DFT results

Calculations on KNaGa2Sb8 [Pmn2_1, No. 31] (temperature: 600, bands: hse06, carriers: electrons, doping: 19) with phonons at Γ and the response to a field (r²SCAN+rVV10) yield a static permittivity entered in the AMSET transport calculation of 16.6 and an effective energy of the polar optical phonons of 13 meV.
Calculations on Zr4O5N2 [Aea2, No. 41] with r2SCAN meta-GGA yield an E_form of -3.1 eV per atom.
With r2SCAN meta-GGA, we obtain for Sc4Si7 [Fmm2, No. 42] an avg. imaginary dielectric constant from band-to-band transitions (800–2500 nm) of 46.1, a mean absorption cross section per unit volume of a small sphere in water at wavelengths from 700 to 1350 nm of 4.1 μm² per μm³ and a mean absorption cross section per unit volume of a small sphere in water at wavelengths from 400 to 700 nm of 13.2 μm² per μm³.
Calculations on Hf3ZrC4 [R-3m, No. 166] with r2SCAN meta-GGA yield an rms Fermi velocity of 7.28 10⁵ m/s, a ħω_p,a of 3.59 eV, a Drude plasma frequency for E ∥ b of 3.59 eV and a plasma energy along the c direction of 3.64 eV.
Calculations on SiTe2 [R-3m, No. 166] (spin-orbit: if heavy) with Eliashberg theory (on r²SCAN's linear response, with PBEsol's spin-orbit correction) yield a superconducting transition temperature from isotropic Eliashberg theory of 5.2 K, a r2SCAN superconducting critical temperature from the anisotropic Eliashberg equations with any spin–orbit coupling (SOC) correction applied of 5.8 K, an EPC constant λ of 0.93, an ω_log (r2SCAN, with any SOC correction) of 9.3 meV, an electronic heat capacity coefficient calculated with r2SCAN, after any correction for spin-orbit interaction of 7.37 mJ/(mol K²) and a clean-limit London penetration depth (r2SCAN, with any spin-orbit correction) of 85 nm.
With r2SCAN meta-GGA, we obtain for Ag2IBr [I-42d, No. 122] an ε∞ (r2SCAN) of 4.41.
With r²SCANh, we obtain for cubic Sc2O3 [Ia-3] a magnetic moment of 0.0 μB per atom.
Calculations on ReAlSi [P4/nmm, No. 129] with HSE06 hybrid DFT yield a magnetic moment of 0.0 μB per atom.
Calculations on Cu2Ta3NbO11 [Cc, No. 9] with r²SCAN+U yield a mean atomic volume of 12 Å^3/atom.
Calculations on LiBe2AlGe4S8Cl8 [P1, No. 1] with HSE06 hybrid DFT yield a theoretical band gap of 4.0 eV.
With DFT (PBEsol), we obtain for InWN2 [P-6m2, No. 187] a mean atomic volume of 13 Å^3/atom.
With HSE06 hybrid DFT, we obtain for Be5SeS4 [I-4m2] (temperature: 300) a phonon thermal conductivity along c at 300 K from Boltzmann transport calculations with the HSE06 hybrid functional of 42.77 W/(m·K).